r²SCAN+rVV10 run on BiSc4Te3 (No. 139) finished: E_f = -1.19 eV atom⁻¹